Calculated properties

When an O atom (bonded to 1 In and 2 Ga; 2.84 Å from the defect) at interstitial H (charge +1; as a hydroxyl; nearest metals Ga at 2.3 Å, In at 2.4 Å, In at 2.6 Å, Ga at 2.7 Å and In at 2.9 Å) in amorphous InGaO_x (In/Ga = 1/2) is calculated with r2SCAN (remark: not checked against measurements; a learned potential made the glass; without the cell's charged background, about 0.2 eV higher per unit of positive charge; with the core hole its sign may differ), the ΔEB(O 1s, initial state) with respect to the pristine-film O average is -0.45 eV and the initial-state ΔBE(O 1s) vs. the same atom without the defect is 0.12 eV.
When an O atom (bonded to 2 In and 2 Zn; 3.99 Å from the defect) at an O vacancy (charge +2; the missing O was bonded to 1 In, 2 Ga and 1 Zn; nearest metals Zn at 2.2 Å, Ga at 2.3 Å, Ga at 2.3 Å, In at 2.5 Å and Ga at 3.3 Å) in amorphous InGaZnO_x (In/Ga/Zn molar ratio 2/3/1) is calculated with r2SCAN (remark: not checked against measurements; a learned potential made the glass; includes a lasting rearrangement of the glass; without the cell's charged background, about 0.2 eV higher per unit of positive charge; with the core hole its sign may differ), the ΔEB(O 1s, initial state) with respect to the pristine-film O average is -0.28 eV and the initial-state ΔBE(O 1s) vs. the same atom without the defect is -0.22 eV.
We ran r2SCAN on an O atom (bonded to 4 In; 3.45 Å from the defect) at interstitial H (charge +1; as a hydroxyl; nearest metals In at 2.5 Å, In at 2.6 Å, In at 2.7 Å, Ga at 2.8 Å and Ga at 2.8 Å) in amorphous In-Ga oxide (In:Ga = 1:1) (remark: not checked against measurements; a learned potential made the glass; includes a lasting rearrangement of the glass; without the cell's charged background, about 0.2 eV higher per unit of positive charge; with the core hole its sign may differ) and found that its ΔEB(O 1s, initial state) with respect to the pristine-film O average is 0.27 eV and its initial-state ΔBE(O 1s) vs. the same atom without the defect is 0.21 eV.
When an O atom (bonded to 1 In and 3 Zn; 3.34 Å from the defect) at an O vacancy holding one H (charge +1; as H on metal; the missing O was bonded to 2 In and 2 Zn; nearest metals Zn at 1.9 Å, Zn at 2.2 Å, In at 2.4 Å, In at 2.4 Å and Zn at 3.1 Å) in amorphous InZnO_x (In/Zn = 1/3) is calculated with r2SCAN (remark: not checked against measurements; a learned potential made the glass; without the cell's charged background, about 0.2 eV higher per unit of positive charge; with the core hole its sign may differ), the ΔEB(O 1s, initial state) with respect to the pristine-film O average is 0.06 eV and the initial-state ΔBE(O 1s) vs. the same atom without the defect is 0.04 eV.
We ran r2SCAN on an O atom (bonded to 1 In and 2 Zn; to 1 In and 3 Zn without the defect; 2.71 Å from the defect) at an O vacancy holding two H (charge 0; as two H on metals; the missing O was bonded to 4 Zn; nearest metals Zn at 1.7 Å, Zn at 2.0 Å, Zn at 2.1 Å, Zn at 2.6 Å and In at 3.1 Å) in amorphous In-Zn oxide (In:Zn = 1:5) (remark: not checked against measurements; a learned potential made the glass; with the core hole its sign may differ) and found that its ΔEB(O 1s, initial state) with respect to the pristine-film O average is -0.14 eV and its initial-state ΔBE(O 1s) vs. the same atom without the defect is -0.11 eV.
When an O atom (bonded to 3 Ga; 3.62 Å from the defect) at an O vacancy (charge +2; the missing O was bonded to 1 Ga and 2 Zn; nearest metals Zn at 2.0 Å, Ga at 2.0 Å, Zn at 2.2 Å, Ga at 3.2 Å and Zn at 3.2 Å) in amorphous GaZnO_x (Ga/Zn = 1/2) is calculated with r2SCAN (remark: not checked against measurements; a learned potential made the glass; includes a lasting rearrangement of the glass; without the cell's charged background, about 0.2 eV higher per unit of positive charge; with the core hole its sign may differ), the ΔEB(O 1s, initial state) with respect to the pristine-film O average is 0.79 eV and the initial-state ΔBE(O 1s) vs. the same atom without the defect is 0.44 eV.
We ran r2SCAN on an O atom (bonded to 3 Ga and 1 Zn; to 2 Ga and 1 Zn without the defect; 2.44 Å from the defect) at interstitial H (charge -1; as H on metal; nearest metals Ga at 1.6 Å, Ga at 2.3 Å, Ga at 2.6 Å, Ga at 3.0 Å and Ga at 3.2 Å) in amorphous Ga-Zn oxide (Ga:Zn = 5:1) (remark: not checked against measurements; a learned potential made the glass; usually not the lowest form at this charge; without the cell's charged background, about 0.2 eV higher per unit of positive charge; with the core hole its sign may differ) and found that its ΔEB(O 1s, initial state) with respect to the pristine-film O average is -0.22 eV and its initial-state ΔBE(O 1s) vs. the same atom without the defect is -0.36 eV.
We ran r2SCAN on an O atom (bonded to 3 In; 3.27 Å from the defect) at an O vacancy (charge +2; the missing O was bonded to 2 In and 2 Zn; nearest metals Zn at 2.2 Å, In at 2.3 Å, In at 2.5 Å, Zn at 2.5 Å and In at 3.4 Å) in amorphous InGaZnO_x (In/Ga/Zn molar ratio 10/1/1) (remark: not checked against measurements; a learned potential made the glass; without the cell's charged background, about 0.2 eV higher per unit of positive charge; with the core hole its sign may differ) and found that its ΔEB(O 1s, initial state) with respect to the pristine-film O average is -0.22 eV and its initial-state ΔBE(O 1s) vs. the same atom without the defect is 0.06 eV.
When an O atom (bonded to 3 Ga; 3.60 Å from the defect) at an O vacancy holding one H (charge -1; as H on metal; the missing O was bonded to 2 Ga and 1 Zn; nearest metals Ga at 1.5 Å, Ga at 1.7 Å, Zn at 2.3 Å, Ga at 3.2 Å and Ga at 3.3 Å) in amorphous InGaZnO_x (In/Ga/Zn molar ratio 1/3/2) is calculated with r2SCAN (remark: not checked against measurements; a learned potential made the glass; metals trap two of the electrons, and in HSE06 such forms are almost never as stable as charge +1; without the cell's charged background, about 0.2 eV higher per unit of positive charge; with the core hole its sign may differ), the ΔEB(O 1s, initial state) with respect to the pristine-film O average is 0.40 eV and the initial-state ΔBE(O 1s) vs. the same atom without the defect is -0.06 eV.
We ran r2SCAN on an O atom (bonded to 3 In and 1 Zn; 3.01 Å from the defect) at interstitial H (charge +1; as a hydroxyl; nearest metals Ga at 2.4 Å, Zn at 2.4 Å, Zn at 2.6 Å, In at 2.6 Å and In at 2.7 Å) in amorphous InGaZnO_x (In/Ga/Zn molar ratio 3/2/1) (remark: not checked against measurements; a learned potential made the glass; without the cell's charged background, about 0.2 eV higher per unit of positive charge; with the core hole its sign may differ) and found that its ΔEB(O 1s, initial state) with respect to the pristine-film O average is 0.07 eV and its initial-state ΔBE(O 1s) vs. the same atom without the defect is 0.35 eV.
When an O atom (bonded to 2 In and 1 Ga; 3.53 Å from the defect) at interstitial H (charge -1; as a hydroxyl; nearest metals In at 2.4 Å, Ga at 2.4 Å, In at 2.6 Å, In at 2.6 Å and In at 3.1 Å) in amorphous InGaO_x (In/Ga = 2/1) is calculated with r2SCAN (remark: not checked against measurements; a learned potential made the glass; metals trap two of the electrons, and in HSE06 such forms are almost never as stable as charge +1; includes a lasting rearrangement of the glass; without the cell's charged background, about 0.2 eV higher per unit of positive charge; with the core hole its sign may differ), the ΔEB(O 1s, initial state) with respect to the pristine-film O average is -0.18 eV and the initial-state ΔBE(O 1s) vs. the same atom without the defect is 0.13 eV.
We ran r2SCAN on an O atom (bonded to 1 In and 3 Ga; 2.80 Å from the defect) at an O vacancy with one H 2.8 Å away (charge -1; as H on metal; the missing O was bonded to 3 In; the metals nearest to the vacant site are In at 1.9 Å, In at 2.0 Å, In at 2.5 Å, In at 3.1 Å and In at 3.2 Å) in amorphous InGaZnO_x (In/Ga/Zn molar ratio 4/2/3) (remark: not checked against measurements; a learned potential made the glass; metals trap two of the electrons, and in HSE06 such forms are almost never as stable as charge +1; without the cell's charged background, about 0.2 eV higher per unit of positive charge; with the core hole its sign may differ) and found that its ΔEB(O 1s, initial state) with respect to the pristine-film O average is 0.44 eV and its initial-state ΔBE(O 1s) vs. the same atom without the defect is -0.30 eV.